Computed values

hexagonal Zr5Pb3Se (zirconium lead selenide) (No. 193), neutral Zr-on-Pb antisite (ZrPb), 36-atom supercell, referenced to the pure elements by PET-MAD-S 1.6 (machine-learned potential) -> E_f 1.64 eV
tetragonal LaAu2Ge2 (lanthanum gold germanide) (No. 139), neutral vacancy on the La sublattice (VLa), 25-atom supercell, referenced to the pure elements by HSE (remark: doubtful: it includes the strain energy of another functional's geometry) -> E_f 4.57 eV
monoclinic Ti3Ni4Si4 (titanium nickel silicide) (No. 12), neutral vacancy on the Si sublattice (VSi) (9-fold site), 33-atom supercell, referenced to the pure elements by optB88-vdW (remark: doubtful: it includes the strain energy of another functional's geometry) -> E_f 3.13 eV
tetragonal FeAlSi (iron aluminum silicide) (No. 107), neutral vacancy on the Al sublattice (VAl), 27-atom supercell, referenced to the pure elements by GGA-PBEsol -> E_f 0.51 eV
hexagonal Sc-Ti compound ScTi3 (No. 194), neutral vacancy on the Sc sublattice (VSc), 24-atom supercell, Ti-rich conditions by vdW-DF3-opt1 (remark: doubtful: it includes the strain energy of another functional's geometry) -> E_f 3.26 eV
rhombohedral Zr2Hf3CN4 (No. 160), neutral C-on-N antisite (CN) (site 2 of 4), 30-atom supercell, referenced to the pure elements by GGA-PBEsol -> E_f 1.72 eV
Na2ZnGeO4 (Pc), neutral O interstitial, 32-atom cell, from the pure elements by GGA-PBEsol -> E_f 1.39 eV
tetragonal BaNbAs (barium niobium arsenide) (No. 129), neutral vacancy on the Ba sublattice (VBa), 24-atom supercell, referenced to the pure elements by MACE-MPA-0 (machine-learned potential) -> E_f 1.54 eV
tetragonal Au-Zn-In compound Au4Zn3In (No. 123), neutral vacancy on the Zn sublattice (VZn) (site 1 of 3), 32-atom supercell, referenced to the pure elements by LDA (remark: doubtful: it includes the strain energy of another functional's geometry) -> E_f 1.40 eV
Sc2HfNiCu2Al3 (Cm), neutral Ni-on-Cu antisite, 27-atom cell, from the pure elements by r²SCAN -> E_f -0.58 eV
cubic Co-Ni compound CoNi7 (No. 225), neutral B interstitial (B_i), 32-atom supercell, Ni-rich conditions by GGA-PBEsol -> E_f 0.23 eV
tetragonal Zr4PtSi (zirconium platinum silicide) (No. 124), neutral Pt-on-Zr antisite (PtZr), 24-atom supercell, referenced to the pure elements by GGA-PBEsol -> E_f -0.36 eV